Simulation summary

clean W(110), C atom (bonded to H, 2 C and Ru; one of 4 alike) of intact adsorbed RuCp2, θ = 0.88 nm⁻² by RPBE ΔSCF on r2SCAN+rVV10 geometries (remark: its lab check passed, but had no case like this; partly dissociated, with a bond stretched by over 18%) → core-level C 1s binding energy (from the Fermi level, calibrated to one measured line) 284.47 eV
gas-phase dissociative electron attachment e⁻ + BCl2(StBu) → BCl2⁻ + StBu by CCSD(T)//ωB97X-D3(BJ) (remark: not checked against measurements) → thermochemical threshold energy at 0 K 2.98 eV
wurtzite GaN [P63mc], B on Ga's site next to Sc on Ga's site, charge +1, spin 1/2, about Cs symmetry, nucleus: Ga with 4 N at 1.92 to 1.96 Å, 1.96 Å from the atom with the most spin by HSE06 hybrid DFT → quadrupole coupling eQVzz/h of ⁶⁹Ga 14.9 MHz, field-gradient asymmetry η 0.01, net spin on the atom (in its Voronoi cell) -0.003 electrons, net s spin on the atom (in its PAW sphere) -0.005 electrons, net p spin on the atom (in its PAW sphere) -0.010 electrons, net d spin on the atom (in its PAW sphere) 0.009 electrons
Rh on Ta's site in amorphous TaC, mean over sites by r2SCAN meta-GGA (remark: not checked against measurements; a learned potential made the glass; some hops don't start from their lowest state; sites were chosen for an easy hop of the host's atom) → binding energy to a neighbouring Ta vacancy (positive if they attract) -0.50 eV, activation energy of the vacancy hop relative to Ta's own (barrier difference less binding) -0.25 eV
RhAl [Pm-3m], Bi replacing Rh (Bi(Rh)) by r2SCAN meta-GGA → Bader charge of Bi -0.71 e, magnetic moment of Bi 0 μB, relaxation volume 17.6 Å³, shortest Bi-Al distance 2.75 Å, shortest Bi-Rh distance 3.00 Å
interstitial O near the interface of amorphous SiO2 on amorphous InGaZnO4, 5.1 Å into the amorphous InGaZnO4 from interface 1, bonded to 1 O at charge +2, bonded to 1 Ga + 1 In + 1 Zn at charge 0 by HISS (remark: one site in one model; includes a wider rearrangement of the stack; the defect moves or rebonds away from this site; not converged with the cell's size; its depth differs with its charge; the same calculation in HSE06 missed its lab check) → effective correlation energy U (charge +1) -0.42 eV
amorphous multicomponent oxide with In, Ga and Zn cations in a mole ratio of 1:4:1, O atom (bonded to 3 Ga and 1 Zn; 3.94 Å from the defect) at interstitial H (charge -1; as a hydroxyl; nearest metals Ga at 2.3 Å, Ga at 2.5 Å, Ga at 2.5 Å, Ga at 2.9 Å and In at 3.3 Å) by r2SCAN meta-GGA (remark: not checked against measurements; a learned potential made the glass; metals trap two of the electrons, and in HSE06 such forms are almost never as stable as charge +1; includes a lasting rearrangement of the glass; without the cell's charged background, about 0.2 eV higher per unit of positive charge; with the core hole its sign may differ) → initial-state O 1s binding-energy shift (relative to its element's mean in the defect-free film) 0.36 eV, initial-state O 1s binding-energy shift (relative to the same atom without the defect) -0.03 eV
CoCl2(10-14) carrying one additional CoCl2 formula unit, reaction Co(C2H5)* + Cl* + C2H6(g) → Co(C2H5)2* + HCl(g) at the added Co atom (originally bonded to 4 Cl), surface area of 1.49 nm² per cell by RPBE//r2SCAN+rVV10 (remark: not checked against measurements; another spin state is close in energy; its electronic state is in doubt) → reaction energy of the ligand's uptake 1.73 eV
Pca2_1 Hf0.5Zr0.5O2(111) ferroelectric capacitor with Ir(111) electrodes under short-circuit boundary conditions, 6 cation planes thick, ordered alloy, fcc Ir strained to fit the film, abrupt single-domain model, polarization counted from cubic fluorite, with 1/2 N added for each outermost cation at its top interface, at the top electrode by TASK on r2SCAN+rVV10 geometries (remark: the same calculation in r2SCAN+rVV10 missed its lab check; includes any change in the interface's bonding) → change in the electron barrier on polarization switching (pointing away from the electrode minus toward it) 0.60 eV
M-phase (P21/c) ZrO2 (-111) film with 6 layers of metal ions and vacuum on both sides, 2 × 1 lateral supercell, no passivation, Y_Zr ×2 and V_O ×1 per 89 Å² cell, dopants in the mid-slab layers by LDA on r2SCAN+rVV10 geometries (remark: not checked against measurements) → solution energy (taking up bixbyite Y2O3 and giving off monoclinic ZrO2) 0.660 eV per Y, magnitude of the change on doping in the vacuum-level step 0.13 eV
Zr at the (20-21)[1-210] symmetric tilt grain boundary in hcp Ru, one solute atom per 0.72 nm² by RPBE (remark: only its sign in r2SCAN was checked against measurements) → Rice-Wang change in the work of separation per solute atom (negative if embrittling) (solute at its most stable site on either fracture surface) -0.53 eV
In-Ga-O in the amorphous phase (In:Ga at. ratio 2:1), O atom (bonded to 1 In and 2 Ga; 3.69 Å from the defect) at interstitial H (charge -1; as a hydroxyl; nearest metals In at 2.6 Å, In at 2.8 Å, In at 2.8 Å, In at 2.8 Å and Ga at 2.8 Å) by LAK on r2SCAN geometries (remark: such values missed their lab check; a learned potential made the glass; metals trap two of the electrons, and in HSE06 such forms are almost never as stable as charge +1; includes a lasting rearrangement of the glass) → quadrupole coupling C_Q of ¹⁷O 5.43 MHz
hydrogen interstitial defect in a-In-Hf-O, In/Hf = 5/1, mean of the values at the individual sites by DD-PBE0 (remark: a learned potential made the glass; not checked against measurements; some of its traps are shallow in r2SCAN, and may ionise in a larger cell) → energy as a hydroxyl beside two trapped electrons less that as a hydride (charge -1) -0.45 eV
α-Al2O3 [R-3c], Cr on Al's site, charge -1, 4 unpaired electrons, no free-carrier scattering, averaged over directions by PBEsol (partly with r2SCAN force constants) + T-matrix and Boltzmann transport (remark: the same calculation in r2SCAN missed its lab check on dopants that give free carriers; the defect's scattering is probably a little low; leaves out scattering by the defect's spin or reorientation; sensitive to a small gap between the defect's levels) → threshold defect concentration (lowering the lattice thermal conductivity at 300 K by 10%) 3.8e+19 cm⁻³, threshold defect concentration (lowering the lattice thermal conductivity at 300 K by 50%) 6.4e+20 cm⁻³
TaC [Fm-3m], yttrium impurity atoms dissolved, chemical potentials bounded by the elemental phases or spontaneous vacancy formation, competing compounds not considered by RPBE on r2SCAN geometries (remark: the same calculation in r2SCAN missed its lab check) → equilibrium activation energy of diffusion by Ta vacancies, from its most stable site (Ta-rich) 7.72 eV, equilibrium activation energy of diffusion by Ta vacancies, from its most stable site (C-rich) 7.31 eV
β-Si3N4 [P6_3/m], C-Hf pair (C(Si)–Hf(Si)), charge 0, atom: N with 1 C at 1.35 Å, 1 Si at 1.72 Å and 1 Hf at 2.04 Å, 1.3 Å from the defect by HSE06 ΔSCF on r2SCAN geometries (remark: such values missed their lab check) → core-level N 1s binding-energy shift (relative to the same site in the perfect crystal) 0.27 eV, core-level N 1s binding-energy shift (relative to the mean over N's sites in the perfect crystal) -0.03 eV
the reaction TiCpCl3(g) + 7 SiH3Cl(g) → TiSi2(s) + CpH(g) + 5 SiCl2(g) + 10 H2(g) by optB88-vdW//rev-vdW-DF2 (remark: this method missed its lab check, putting depositions too far uphill) → electronic reaction energy 7.63 eV, reaction free energy with each gas at 1 bar (200 °C) 2.38 eV, reaction free energy with each gas at 1 bar (300 °C) 1.40 eV, reaction free energy with each gas at 1 bar (400 °C) 0.42 eV
amorphous multicomponent oxide with In, Ga and Zn cations in a mole ratio of 10:1:1, O atom (bonded to 2 In and 2 Zn; 3.86 Å from the defect) at interstitial H (charge -1; as H on metal; nearest metals Zn at 1.8 Å, In at 1.9 Å, In at 2.9 Å, In at 3.3 Å and In at 3.4 Å) by HSE06 on r2SCAN geometries (remark: such values missed their lab check; a learned potential made the glass; the structure isn't a minimum in HSE06; usually not the lowest form at this charge) → quadrupole coupling C_Q of ¹⁷O -2.42 MHz
In-Ga-O in the amorphous phase (In:Ga at. ratio 3:1), O atom (neighbours Ga at 1.92 Å (which has 4 O), Ga at 2.00 Å (5 O), In at 2.32 Å (6 O), In at 2.34 Å (6 O); 2.5 Å from the defect) at an O vacancy (charge +2; the missing O was bonded to 3 In and 1 Ga; nearest metals In at 2.0 Å, In at 2.0 Å, Ga at 2.2 Å, In at 2.6 Å and Ga at 3.7 Å) by LAK on r2SCAN geometries (remark: such values missed their lab check; a learned potential made the glass) → quadrupole coupling C_Q of ¹⁷O 2.66 MHz, field-gradient asymmetry η 0.64
Si2N2O [Cmc2_1], Mn replacing Si (Mn(Si)), charge +1, spin 1, about C1 symmetry, nucleus: Si with 1 O at 1.61 Å and 3 N at 1.71 to 1.77 Å, 3.07 Å from the atom with the most spin, mean of 2 alike by PBEsol on HSE06 geometries (remark: the isotropic part lacks core polarization) → isotropic ²⁹Si hyperfine coupling a -10.7 MHz, axial ²⁹Si hyperfine coupling b (A∥ = a + 2b) -1.24 MHz
formation of Mo(NH)(PF3)4* and H* from Mo(NH2)(PF3)4* on the Mo/N-terminated β-Mo2N(001) slab by harmonic transition-state theory on RPBE//rev-vdW-DF2 → log10 of the forward rate constant in s⁻¹ (200 °C) 2.1, log10 of the forward rate constant in s⁻¹ (300 °C) 4.1, log10 of the forward rate constant in s⁻¹ (400 °C) 5.5
H interstitial near the amorphous SiO2/monolayer MoS2 interface, 0.4 Å into the monolayer MoS2 from interface 1, bonded to 1 O at charge +1, bonded to 1 S at charge -1, Fermi level at the VBM of monolayer MoS2, against H2 molecules by r2SCAN+rVV10 (remark: one site in one model; not checked against measurements) → formation energy (charge 0) 1.57 eV, formation energy (charge -1) 3.17 eV
clean RuO2(110) surface, ordered monolayer of the phosphonic acid C4H11O3P (R-PO(OH)2 → RPO3H* + H*, R = butyl, H* on a surface anion), 2.55 molecules/nm², 1 per cell by rev-vdW-DF2 (remark: not checked against measurements; r2SCAN+rVV10's magnetism here may be an artefact) → work function of the uncoated surface 5.68 eV
a free-standing (001) film of 6 cation layers cut from antipolar orthorhombic (Pbca) Hf0.5Zr0.5O2, indexed on a 10.0 × 5.2 × 5.1 Å cell, Hf and Zr in alternate planes, bare, doped with 1 Sr for Hf and 1 O vacancy per 53 Å² cell, dopants in the middle layers by r2SCAN on r2SCAN+rVV10 geometries (remark: not checked against measurements; the doped film is only metastable; includes a rearrangement of a face) → solution energy (taking up rock-salt SrO and giving off monoclinic HfO2) 0.925 eV per Sr, magnitude of the change on doping in the vacuum-level step 0.26 eV